formula; space group; case; method; remark; result
Si(110), with one H on each top Si atom; -; one impact of a neutral 25 eV Ar atom, incident along the normal, aimed at a point 0.1 Å from the highest Si atom, on a line that passes 0.91 Å from H 1.2 Å above the top and 0.10 Å from Si at the top, slab at 0 K; r²SCAN molecular dynamics; one trajectory, not a mean; "kinetic energy of the remaining atoms at the end of the simulation (381 fs) 6.58 eV; ΔPE at the last time step (381 fs) 12.89 eV; dissipated energy E_diss from damping that mimics the surrounding solid (end of run, 381 fs) 4.51 eV"
wurtzite GaN; -; Mn_Ga–F_i center, charge +2, spin 1/2, about Cs symmetry, nucleus: Mn with 4 N at 1.56 to 1.90 Å, part of the defect and with the most spin; r²SCAN on HSE06 geometries; "not checked against measurements; may be spin-contaminated"; CQ(⁵⁵Mn) -33.2 MHz
GaEt3 adsorbed on amorphous HfO2 with 6.7 F per nm²; -; undissociated, 0.84 molecules/nm²; r²SCAN+rVV10; "one small patch, and a learned potential made the glass; the surface is metastable, as it has a lower form"; "q_ads (Bader, net) 0.03 e; ΔE_vac on adsorption -0.25 eV"
a single Bi adatom at an A step (with a square microfacet) of Co(0001); -; -; RPBE; the same calculation in r2SCAN+rVV10 missed its lab check on barriers; "Ed on the upper terrace (hop mechanism) 0.055 eV; migration barrier along the step bottom, by hopping 0.257 eV; hopping barrier for interlayer transport down the step, measured from the upper-edge site 0.523 eV; ESB for a descending hop (descent transition state relative to terrace transition state) 0.460 eV; step-edge exchange barrier for downward transport, referenced to the adatom at the upper edge 0.493 eV; ΔEES for the exchange mechanism, ETS(descent) − ETS(terrace) 0.430 eV"
diamond-cubic Ge; Fd-3m; Bi on Ge's site next to interstitial O, net spin 1 μB at charge 0 and 0 μB at charge -1; DD-r²SCAN; "one charge is never the lowest (negative U); the pair isn't bound at some charges"; "mass-weighted displacement ΔQ between charge states 0 and -1 4.74 amu^½ Å; max. atomic displacement, 0/-1 0.44 Å"
Q³ α-cristobalite SiO2(101) surface (4.9 SiOH nm⁻²); -; "band of the bend of OH bonded to Si (mixed with the Si-O stretch of OH bonded to Si; motion of the slab's own bonds; 4 modes per cell) at the reacting site before the step O-H* + MoOCl4 → O-MoOCl3* + HCl, supercell cross-section 1.6 nm²"; r²SCAN+rVV10; not checked against measurements; IR intensity per cell with the field normal to the surface 6.5 km/mol
B1 MgO; -; B_Mg–Li_Mg center, charge +1, spin 1/2, about Cs symmetry, nucleus: O with 6 Mg at 2.08 to 2.14 Å, 2.89 Å from the atom with the most spin, mean of 2 alike; r²SCAN on HSE06 geometries; HSE06, which gave the structure, may spread the hole too far; "¹⁷O NQCC -0.75 MHz; spin density integrated over the atom's Voronoi cell 0.041 electrons"
unsupported monolayer h-BN; -; one impact of a neutral 35 eV Ar atom, incident along the normal, aimed at a point 0.1 Å from the middle of the widest gap between the top atoms, on a line that passes 1.35 Å from N at the top and 1.38 Å from B at the top, slab at 0 K, depths below the host's highest atom, negative above it; r²SCAN molecular dynamics; one trajectory, not a mean; "nearest-neighbor distance of the projectile at t = 1 fs 3.49 Å; nearest-neighbor distance of the projectile at t = 6 fs 2.90 Å; nearest-neighbor distance of the projectile at t = 11.1 fs 2.36 Å; nearest-neighbor distance of the projectile at t = 16.6 fs 1.93 Å; nearest-neighbor distance of the projectile at t = 19.2 fs 1.81 Å; nearest-neighbor distance of the projectile at t = 26.3 fs 1.72 Å"
splitting of surface-bound MoO2Br2 into adsorbed MoOBr2 and one oxygen adatom on the silicon-terminated (112) face of tetragonal MoSi2 precovered with 8.1 chlorine atoms per square nanometer; -; cell cross-section 1.24 nm^2; RPBE//rev-vdW-DF2; "the layer has a lower arrangement that the search missed; the surface itself rearranges; the layer rearranges into a higher form than its reference, and a lower one may exist; may include a further rebuilding of the surface; it binds differently on the clean surface"; ETS(covered) − ETS(clean), both relative to the gas phase 3.23 eV
individual tantalum atom adsorbed on the (0001) surface of ruthenium under an equibiaxial compressive strain of 1.5%; -; -; r²SCAN+rVV10; -; "shortest distance to an Ru atom at the transition state of the lowest-barrier hop 2.31 Å; zTS − z_top(clean) for the lowest-barrier hop 1.84 Å; Bader charge at the transition state of the lowest-barrier hop 0.86 e; unsigned Hirshfeld spin moment of the adatom in the transition state for the easiest hop 0.00 μB"
fragmentation of surface-bound SiH3SiH into SiH3 and SiH adsorbates on NiSi(010) (Ni and Si in the terminating layer, unit cell edges b < a < c); -; -; optB88-vdW//rev-vdW-DF2; "the same calculation in rev-vdW-DF2 missed its lab check; the saddle has no imaginary mode on a rigid slab; the saddle is mainly another motion than the bond's breaking"; activation energy from the adsorbed reactant 0.43 eV
single copper adatom at the B-type step edge, with its triangular microfacet, on osmium (0001); -; -; transition-state theory on PBEsol with r²SCAN+rVV10's prefactor; the same calculation in r2SCAN+rVV10 missed its lab check on barriers; "terrace diffusion hop rate per path at 25 °C 3.3e+09 s⁻¹; terrace diffusion hop rate per path at 100 °C 1.2e+10 s⁻¹; terrace diffusion hop rate per path at 250 °C 5.4e+10 s⁻¹"
amorphous oxide with a metal composition of In:Ga:Zn = 2:1:2; -; "Zn atom (neighbours O at 1.90, 2.01 and 2.03 Å; H at 1.57 Å; nearest metal Zn at 2.79 Å; 1.57 Å from the defect) at an O vacancy with one H 3.2 Å away (charge -1; as H on metal; the missing O was bonded to 1 In, 1 Ga and 2 Zn; the metals nearest to the vacant site are Ga at 1.5 Å, In at 1.9 Å, Zn at 2.2 Å, In at 3.0 Å and In at 3.6 Å)"; r²SCAN; "such values missed their lab check; a learned potential made the glass; metals trap two of the electrons, and in HSE06 such forms are almost never as stable as charge +1"; "⁶⁷Zn NMR quadrupolar coupling parameter C_Q 29.4 MHz; EFG asymmetry parameter η 0.15"
amorphous Si:H at 10 at.% H concentration (cell composition H12Si108); -; reaction Si-Si + H2S → Si-SH + H-Si of one molecule with one Si-Si bond, one typical site, d(Si–Si) = 2.41 Å, attacked Si bound to 4 Si, leaving Si to 4 Si, ∠(attacked–leaving–neighbor) = 90°, 107°, 118°; rev-vdW-DF2 on r²SCAN+rVV10 geometries; "not checked against measurements; a learned potential made the glass; some cells of the glass have a lower form"; encounter complex energy relative to the infinitely separated molecule and glass 0.20 eV
reaction Ge(GeH3)(OH)2-GeH3 + OH⁻ (Ge-Ge cleavage, aqueous, Ge cluster model); -; 4 added explicit waters, c(etchant) = 1 mol/L, along the associative path; ωB97M-V/SMD//B3LYP-D4; this method missed its lab check; "E_elec(RC) rel. to isolated reactants -58.1 kJ mol⁻¹; electronic energy of TS1 (Ge–O bond formation and H transfer) relative to the separated reactants -25.8 kJ mol⁻¹; electronic energy of the first intermediate (adduct) relative to the separated reactants -47.4 kJ mol⁻¹; electronic energy of TS2 (Ge–Ge bond cleavage) relative to separated reactants -15.0 kJ mol⁻¹; INT2 electronic energy relative to infinitely separated reactants (bond broken, new substituent on the central atom) -26.2 kJ mol⁻¹; third-step (H transfer) transition-state electronic energy relative to the reactants at infinite separation 10.8 kJ mol⁻¹"
α-Al2O3; -; vanadium-for-Al substitution, charge -1, spin 3/2, about C3 symmetry, nucleus: Al with 6 O at 1.88 to 1.96 Å, 2.63 Å from the atom with the most spin; DD-PBE0 on HSE06 geometries; -; "²⁷Al nuclear quadrupole coupling constant (NQCC) 1.54 MHz; spin density integrated over the atom's Voronoi cell 0.005 electrons"